Formula  Space group  Case  Theory  Specific surface energy [J/m²]
(110) tetragonal Ni12P5 surface  -  Ni termination above P  DFT (r2SCAN)  1.60
(101) YPt5Al2 surface  I4/mmm  half a layer of Y termination above Pt  DFT (r2SCAN)  1.89
(001) Ti5VC3 surface  C2/m  half a layer of C termination above Ti, Ti2C and V  DFT (r2SCAN)  2.73
(130) zirconium triselenide surface  Cmcm  Se termination above Se and ZrSe  r2SCAN+rVV10  0.33
(001) Ba5P4 surface  Cmce  2 Ba termination above P  r2SCAN+rVV10  0.55
Y2Mg17  R-3m  (10-11) surface, ending in half a plane of Mg over 2 Mg, Y, 2 Mg, Mg and Mg  DFT (r2SCAN)  0.82
Zr3RhPd2Al3  P-62m  (10-10) surface, ending in Zr over Pd  DFT (r2SCAN)  2.00
(100) Lu2ZnO4 surface  C2/m  O termination above O and Lu  DFT (r2SCAN)  0.75
(10-10) trigonal GST-225 surface  -  half a layer of Ge2Te termination above SbTe2  r2SCAN+rVV10  0.50
(001) CaPtIn surface  Pnma  Ca termination above Pt  DFT (r2SCAN)  1.07
(010) ordered Rb0.5Li0.5F surface  C2/c  2 Rb termination above F  DFT (r2SCAN)  0.26
monoclinic GeP  C2/m  (20-1) surface, ending in P over 2 P  r2SCAN+rVV10  0.16
Sc3Ni2RhSn3  P-62m  (10-10) surface, ending in half a plane of ScRhSn over Sn  DFT (r2SCAN)  1.56
(100) arsenic(III) selenide surface  C2/m  Se termination above As  r2SCAN+rVV10  0.20
(001) Magnéli phase V8O15 surface  -  O termination above V2O, O and O  DFT (r2SCAN)  1.21
(021) BaSiN2 surface  Cmce  SiN2 termination above Ba  DFT (r2SCAN)  1.06
(010) ordered Hf0.5Zr0.5AsTe surface  Imm2  As termination above HfZrTe2  DFT (r2SCAN)  0.38
(10-10) Ca5P3F surface  P6_3/mcm  P termination above Ca  DFT (r2SCAN)  0.97
(0001) SrMg2Sb2 surface  P-3m1  Mg termination above Sb  r2SCAN+rVV10  0.66
(101) calcium iron arsenide surface  I4/mmm  As termination above Fe  DFT (r2SCAN)  0.92
(001) MgGe2O5 surface  P-1  half a layer of Ge termination above O  DFT (r2SCAN)  1.47
(010) AgSiF5 surface  C2/c  2 F termination above Ag  DFT (r2SCAN)  0.14
Sc3IrO  Cmcm  (100) surface, ending in Sc3IrO over Sc3IrO  DFT (r2SCAN)  1.47
Na3AlH6  P21/c  (010) surface, ending in H over H  DFT (r2SCAN)  0.52